Compound; Space group; Functional; Remark; net spin moment [μB per atom]; experimental value
Fe2OsCl8; P-1; r²SCAN+U+rVV10; -; 0.00; -
Ga1 Ge1 Y2; P2₁/m, no. 11; r2SCAN; -; 0.00; -
Mn3VSe4; Cmm2; r²SCAN+rVV10; -; 0.00; -
rock-salt TiN; Fm-3m; PBE0; -; 0.00; -
Ag2 Cd1 F6; P-1, no. 2; r2SCAN; -; 0.00; -
Al1 La2 Te1; Cmcm, no. 63; r²SCAN+rVV10; -; 0.00; -
CsAgCu2Br6; P-1; r²SCAN+rVV10; -; 0.00; -
Au1 In2 Sr8; C2/m, no. 12; r2SCAN; -; 0.00; -
Ca1 Ni1 Se3 Y1; C2/m, no. 12; r2SCAN; -; 0.00; -
Pt1 Si1 Zr4; P4/mcc, no. 124; r2SCAN; -; 0.00; -
Ge2 H4 Rb3; C2/c, no. 15; r²SCAN+rVV10; -; 0.00; -
Ba4 Cd1 Mg1; P4/mmm, no. 123; r2SCAN; -; 0.00; -
AgPu(PO4)2; P-1; r2SCAN; -; 0.00; -
Br9 Cs3 K1 V2; C2/m, no. 12; r²SCAN+U+rVV10; -; 0.00; -
Ni1 O1 S1 Sn1; P-1, no. 2; r2SCAN; -; 0.00; -
Cl8 H1 Pu2; P-1, no. 2; r²SCAN+rVV10; -; 0.82; -
BaCu; R-3m; r²SCAN+rVV10; -; 0.00; -
Tl3CrTi2S6; C2/m; r2SCAN; -; 0.00; -
Ca1 La1 Zn1; I4mm, no. 107; r2SCAN; -; 0.00; -
Br2 I2 Pa1; Cmmm, no. 65; r²SCAN+rVV10; -; 0.00; -
C2 O1 Y4; Imma, no. 74; r2SCAN; -; 0.03; -
iron cobaltite; P4₁22, no. 91; r²SCAN+U; -; 0.29; Co2FeO4 (spinel, Fd-3m): saturation moment per atom = 0.143 μB
Al3 Si1 Y3; Imm2, no. 44; r2SCAN; -; 0.00; -
Ag1 C4 Sc6; Cmcm, no. 63; r2SCAN; -; 0.00; -
Ba1 Ga1 In1 Sr1; F-43m, no. 216; r2SCAN; -; 0.00; -
Cu2 Mn1 O24 P6 Ti3; P1, no. 1; r²SCAN+U; -; 0.08; -
Ag1 Cl6 Os1 Rb1; P1, no. 1; r²SCAN+rVV10; -; 0.00; -
U2N2Te; I4/mmm; r2SCAN; -; 0.80; -
AuCu3-type TmPt₃; -; PBE0; 4f moments left out; 0.00; -
Ba10 Bi3 Sb3; P-62m, no. 189; r²SCAN+rVV10; -; 0.00; -
Cl4 I2 K2 Np1; C2/m, no. 12; r²SCAN+rVV10; -; 0.00; -
Y3RhN; Cmcm; r2SCAN; -; 0.00; -